{"compound": "ordered Ba₁.₅Sr₁.₅InIrO₆", "space_group": "R32, No. 155", "method": "r2SCAN meta-GGA", "mass per unit volume [g/cc]": 7.43, "energy relative to competing phases [meV per atom]": 28, "cohesive energy [eV/atom]": 5.19}
{"compound": "Cd₉In₁₄GeS₃₂", "space_group": "R3m, No. 160", "method": "r2SCAN meta-GGA", "mass per unit volume [g/cc]": 4.77, "energy relative to competing phases [meV per atom]": 27, "cohesive energy [eV/atom]": 3.30}
{"compound": "Sc5MgAl4", "space_group": "P4/mmm", "method": "r2SCAN meta-GGA", "mass per unit volume [g/cc]": 2.98, "energy relative to competing phases [meV per atom]": 20, "cohesive energy [eV/atom]": 4.01, "total density of states (TDOS) at EF [per eV per atom]": 0.48}
{"compound": "ordered MgW₀.₅Mo₀.₅N₂", "space_group": "Pmmn, No. 59", "method": "r2SCAN meta-GGA", "mass per unit volume [g/cc]": 8.25, "energy relative to competing phases [meV per atom]": -4, "cohesive energy [eV/atom]": 5.60}
{"compound": "Sc₅Ti₄N₇", "space_group": "C2/m, No. 12", "method": "r2SCAN meta-GGA", "mass per unit volume [g/cc]": 4.46, "energy relative to competing phases [meV per atom]": 38, "cohesive energy [eV/atom]": 6.40, "total density of states (TDOS) at EF [per eV per atom]": 0.34}
{"compound": "RbSn₂As₂", "space_group": "C2/m, No. 12", "method": "r2SCAN+rVV10", "mass per unit volume [g/cc]": 5.36, "energy relative to competing phases [meV per atom]": 28, "cohesive energy [eV/atom]": 3.13, "total density of states (TDOS) at EF [per eV per atom]": 0.16}
{"compound": "ScIn₂TaO₆", "space_group": "P312, No. 149", "method": "r2SCAN meta-GGA", "mass per unit volume [g/cc]": 5.44, "energy relative to competing phases [meV per atom]": 68, "cohesive energy [eV/atom]": 6.02}
{"compound": "UTaC₂", "space_group": "Pnma, No. 62", "method": "r2SCAN meta-GGA", "mass per unit volume [g/cc]": 13.78, "energy relative to competing phases [meV per atom]": 26, "cohesive energy [eV/atom]": 7.74, "total density of states (TDOS) at EF [per eV per atom]": 0.61}
{"compound": "Re₄C₂N", "space_group": "P6₃/mmc, No. 194", "system": "no spin", "method": "r2SCAN meta-GGA", "mass per unit volume [g/cc]": 17.44, "cohesive energy [eV/atom]": 7.00, "total density of states (TDOS) at EF [per eV per atom]": 0.353}
{"compound": "Ba₃Be₂Si₂", "space_group": "R3̄m, No. 166", "method": "rev-vdW-DF2", "mass per unit volume [g/cc]": 4.00, "energy relative to competing phases [meV per atom]": 110, "total density of states (TDOS) at EF [per eV per atom]": 0.57}
{"compound": "TaCoB", "space_group": "Pnma, No. 62", "method": "r2SCAN meta-GGA", "mass per unit volume [g/cc]": 12.91, "energy relative to competing phases [meV per atom]": 42, "cohesive energy [eV/atom]": 6.83, "total density of states (TDOS) at EF [per eV per atom]": 0.63}
{"compound": "Re₃TcGa₂Al₂Si₄", "space_group": "P4mm, No. 99", "method": "r2SCAN meta-GGA", "mass per unit volume [g/cc]": 9.87, "energy relative to competing phases [meV per atom]": -5, "cohesive energy [eV/atom]": 5.51}
{"compound": "ZnAl₂As₂Te", "space_group": "Pca2₁, No. 29", "method": "r2SCAN meta-GGA", "mass per unit volume [g/cc]": 4.46, "energy relative to competing phases [meV per atom]": 33, "cohesive energy [eV/atom]": 3.35}
{"compound": "Ba5Ru2O9(O2)", "space_group": "C2/c", "method": "r2SCAN+rVV10", "mass per unit volume [g/cc]": 6.45, "energy relative to competing phases [meV per atom]": -30, "cohesive energy [eV/atom]": 5.44}
{"compound": "Tb3IrTe2", "space_group": "C2/m", "method": "r2SCAN meta-GGA", "mass per unit volume [g/cc]": 9.12, "energy relative to competing phases [meV per atom]": 30, "total density of states (TDOS) at EF [per eV per atom]": 0.52}
{"compound": "Hf₆N₅", "space_group": "C2/m, No. 12", "method": "r2SCAN meta-GGA", "mass per unit volume [g/cc]": 13.66, "energy relative to competing phases [meV per atom]": 39, "cohesive energy [eV/atom]": 7.39, "total density of states (TDOS) at EF [per eV per atom]": 0.33}
{"compound": "PbCd3Si2O9", "space_group": "P21/c", "method": "r2SCAN meta-GGA", "mass per unit volume [g/cc]": 6.38, "energy relative to competing phases [meV per atom]": 24, "cohesive energy [eV/atom]": 4.66}
{"compound": "Co₇GeF₁₆", "space_group": "Pm, No. 6", "method": "r2SCAN+U", "mass per unit volume [g/cc]": 4.52, "energy relative to competing phases [meV per atom]": 50}
{"compound": "Mg₃In₃₆CrN₄₀", "space_group": "Pm, No. 6", "method": "r2SCAN meta-GGA", "mass per unit volume [g/cc]": 6.51, "energy relative to competing phases [meV per atom]": 34, "cohesive energy [eV/atom]": 3.73}
{"compound": "SnV₂CS₂", "space_group": "P3̄m1, No. 164", "method": "DFT (PBEsol)", "mass per unit volume [g/cc]": 5.55, "energy relative to competing phases [meV per atom]": 85, "total density of states (TDOS) at EF [per eV per atom]": 0.48}
{"compound": "RbScTe₂", "space_group": "I4/mcm, No. 140", "method": "r2SCAN+rVV10", "mass per unit volume [g/cc]": 4.36, "energy relative to competing phases [meV per atom]": 138, "cohesive energy [eV/atom]": 3.85}
{"compound": "Zr₆C₅Sb₂", "space_group": "P3̄m1, No. 164", "method": "r2SCAN meta-GGA", "mass per unit volume [g/cc]": 6.43, "energy relative to competing phases [meV per atom]": 20, "cohesive energy [eV/atom]": 6.84, "total density of states (TDOS) at EF [per eV per atom]": 0.15}
{"compound": "Mo2ZnN", "space_group": "P63/mmc", "method": "DFT (PBEsol)", "mass per unit volume [g/cc]": 9.04, "energy relative to competing phases [meV per atom]": 146, "total density of states (TDOS) at EF [per eV per atom]": 0.61}
{"compound": "GaSi₁₈As₆", "space_group": "P3̄1m, No. 162", "method": "r2SCAN meta-GGA", "mass per unit volume [g/cc]": 3.12, "energy relative to competing phases [meV per atom]": 95, "cohesive energy [eV/atom]": 4.15, "total density of states (TDOS) at EF [per eV per atom]": 0.19}
{"compound": "ErCl2", "space_group": "P63/mmc", "method": "r2SCAN+D4", "mass per unit volume [g/cc]": 5.27, "energy relative to competing phases [meV per atom]": 48}
{"compound": "Cu₂Se (dicopper selenide)", "space_group": "P3̄m1, No. 164", "method": "DFT (PBEsol)", "mass per unit volume [g/cc]": 7.05, "energy relative to competing phases [meV per atom]": 49, "total density of states (TDOS) at EF [per eV per atom]": 0.06, "lab value": "Cu2Se (phase not stated): density 6.75 g/cm³ (303 K)"}
{"compound": "FeRuIrGe", "space_group": "P4/nmm", "method": "r2SCAN meta-GGA", "mass per unit volume [g/cc]": 12.88, "energy relative to competing phases [meV per atom]": 109, "cohesive energy [eV/atom]": 5.63, "total density of states (TDOS) at EF [per eV per atom]": 0.36}
{"compound": "ruthenarsenite (ruthenium monoarsenide)", "method": "HSE06 hybrid DFT", "mass per unit volume [g/cc]": 9.80, "energy relative to competing phases [meV per atom]": -33}
{"compound": "Lu₆Y₄Te₁₅", "space_group": "R3̄c, No. 167", "method": "r2SCAN+D4", "mass per unit volume [g/cc]": 6.44, "energy relative to competing phases [meV per atom]": 44}
{"compound": "NaGaO₂ (sodium metagallate)", "space_group": "Pnma, No. 62", "method": "r2SCAN+rVV10", "mass per unit volume [g/cc]": 4.25, "cohesive energy [eV/atom]": 4.54, "lab value": "NaGaO2 (β-NaFeO2 type, Pna21): density 3.91 g/cm³"}
{"compound": "AgHf₂Te₄", "space_group": "Pm, No. 6", "method": "r2SCAN+rVV10", "mass per unit volume [g/cc]": 7.72, "cohesive energy [eV/atom]": 4.49, "total density of states (TDOS) at EF [per eV per atom]": 0.401}
{"compound": "Cs₃Sb₄", "space_group": "Cmcm, No. 63", "method": "r2SCAN meta-GGA", "mass per unit volume [g/cc]": 4.26, "energy relative to competing phases [meV per atom]": 49, "cohesive energy [eV/atom]": 2.25, "total density of states (TDOS) at EF [per eV per atom]": 0.57}